In experiments on MnPt3 (Pm-3m), the ordered moment is 3.6 μB (for Mn). L12 MnPt3 was studied in revPBE, where its density of states within about 0.2 eV of the Fermi level equals 0.779 states/eV per atom, its mean Fermi velocity equals 4.228 10⁵ m/s, its spin polarisation near the Fermi level equals 26.07 % and its largest spin moment on one atom equals 3.768 μB. Within GGA-PBE, a selenium-for-phosphorus substitution in ordered SnAs0.75P0.25 (Pm-3m) (sublattice concentration 1/4) (remark: doubtful) is found to have a substitution energy of -0.99 eV. Within GGA-PBE, the (110) face of Ti2CN (P4/mmm) (film thickness 6.4 Å) (remark: doubtful: it includes the strain energy of another functional's geometry) is found to have a surface energy of 1.35 J/m2. Within r²SCAN, a neutral vacant selenium site (next to 3 Sb) in a sheet of InSbSe3 (35-atom host supercell) (remark: doubtful) is found to have an ionization energy of 5.85 eV. ZrSSe (R3m) was studied in PBE+D3(BJ), where its mean Fermi velocity equals 1.797 10⁵ m/s. A 2D sheet of arsenic triselenide (As2Se3) (C2/m) (2L) was studied in GLLB-SC, where its mean electron mass equals 0.13 m_e. Within GGA-PBE, the (100) face of FeAlF5 (Immm) (film thickness 9.0 Å) is found to have an ionization energy of 4.54 eV. Mg2CdO3 (P21/m) was studied in SevenNet-l3i5+D3(BJ) (machine-learned potential), where its volume equals 10.7 Å³/atom.